First-principles data

- GaHf3N5 (space group C2/m): DFT (r2SCAN) atomic volume 12.7 A^3/atom
- CaFe4N4 (space group I4/m): DFT (r2SCAN) D_calc 5.28 g/cm³, cohesive energy (E_coh) 4.81 eV per atom
- CuAsO3 (space group Pnna): DFT (r2SCAN) enthalpy of formation -0.92 eV per atom
- Zr2Ca2N2S3 (space group C2/m, no. 12): DFT (r2SCAN) enthalpy of formation -2.06 eV per atom
- SnHgAgSr2Sb (space group P3m1, no. 156): r²SCAN+rVV10 shear modulus G 29 GPa, elastic modulus (E) 71 GPa
- cesium monosilicide (space group I41/acd, no. 142): SCAN net magnetic moment μ 0.00 μB per atom
- SrMg2In2N4 (space group P-3m1): DFT (r2SCAN) atomic volume 14.7 A^3/atom
- AgMoPO4F2 (space group P21/m, no. 11): r²SCAN+rVV10 D_calc 4.83 g/cm³, decomposition energy ΔEd (compound minus competing phases) 80 meV/atom, cohesive energy (E_coh) 4.95 eV per atom
- VY3C2N2 (space group P63/mmc, no. 194): DFT (r2SCAN) calculated band-gap energy 0.00 eV
- Ru2Ba3P4 (space group P-1, no. 2): DFT (r2SCAN) D_calc 5.18 g/cm³, decomposition energy ΔEd (compound minus competing phases) 46 meV/atom, cohesive energy (E_coh) 4.69 eV per atom, N(EF) 0.26 per eV per atom
- Au3KGeS4 (space group C2/c, no. 15): DFT (r2SCAN) net magnetic moment μ 0.00 μB per atom
- Ni2Pd3Cu2Au (space group P-4m2), u: 4.0, double counting: fixed, bands: r2scan, kelvin: 600: r²SCAN+DMFT at 600 K with U = 4 eV and a fixed double counting, paramagnetic band gap of the paramagnetic state from DMFT 0.0 eV, maximum single-axis long-lived local moment of the paramagnetic phase from DMFT 0.39 μ_B, largest equal-time local moment ⟨m_z²⟩^(1/2) from dynamical mean-field theory (DMFT) 1.03 μ_B
- NiMo5P2 (space group I4/mcm, no. 140): r²SCAN+rVV10 enthalpy of formation -0.25 eV per atom
- Co2NiAl4 (space group I4/mmm): DFT (r2SCAN) compression modulus 150 GPa
- CrScF5 (space group P21/c, no. 14): r²SCAN+U calculated minimum direct band gap 2.83 eV
- SnFeLaO5 (space group P4/nmm, no. 129): r²SCAN+U+rVV10 calculated band-gap energy 0.99 eV
- Mo4As3 (space group C2/m), (001) surface: DFT (r2SCAN) E_surf 1.13 J m-2
- InScSb2 (space group P1, no. 1): r²SCAN+rVV10 net magnetic moment μ 0.00 μB per atom
- Ba2Sr2BeO5 (space group P-3m1): DFT (r2SCAN) D_calc 4.89 g/cm³, decomposition energy ΔEd (compound minus competing phases) 194 meV/atom, cohesive energy (E_coh) 5.29 eV per atom
- SmCu3Fe4O12 (space group Im-3): HSE06 fit to orders, Monte Carlo (remark: classical, and 651 K with the quantum factor) Néel temperature from HSE06 energy mapping 465 K
- WIrO5 (space group P-1, no. 2): r²SCAN+rVV10 N(EF) 0.23 per eV per atom
- PtSrS3 (space group Pnma, no. 62): DFT (r2SCAN) atomic volume 20.7 A^3/atom
- ZrPtNa2O5 (space group Pnma, no. 62): DFT (r2SCAN) D_calc 5.37 g/cm³, cohesive energy (E_coh) 5.08 eV per atom
- Co3In3P4 (space group P1), no spin: r²SCAN+rVV10 D_calc 6.24 g/cm³, cohesive energy (E_coh) 4.04 eV per atom, N(EF) 0.368 per eV per atom